{"formula": "the reaction SiH4* → SiH3* + H* on Ru(10-11)", "xc": "optB88-vdW//rev-vdW-DF2", "remark": "the same calculation in rev-vdW-DF2 missed its lab check; a stray imaginary mode, so a lower structure may lie near; it probably has a faster way to split; no saddle was found on the path; further bonds break past the saddle", "energy of the proposed path's top above the adsorbed reactant [eV]": 0.00, "energy of the proposed path's top relative to the gas-phase reactant [eV]": -2.09}
{"formula": "the reaction Ti(CH3)Cp2* → TiCp2* + CH3* on Si-terminated C54-TiSi2(111)", "xc": "r²SCAN+rVV10//rev-vdW-DF2", "remark": "the same calculation in rev-vdW-DF2 missed its lab check; no saddle, as the path falls straight to the products", "energy of the proposed path's top above the adsorbed reactant [eV]": 0.26}
{"formula": "surface reaction SiCl(ads) → Cl(ads) + Si(ads) on Mo(111)", "xc": "rev-vdW-DF2", "remark": "this method missed its lab check; no saddle was found on the path", "energy of the proposed path's top above the adsorbed reactant [eV]": 0.00}
{"formula": "the reaction HCl* → Cl* + H* on Rh(111)", "xc": "r²SCAN+rVV10//rev-vdW-DF2", "remark": "the same calculation in rev-vdW-DF2 missed its lab check; no saddle was found on the path; the slab's lower magnetic state isn't used", "energy of the proposed path's top above the adsorbed reactant [eV]": 0.00, "energy of the proposed path's top relative to the gas-phase reactant [eV]": -0.44}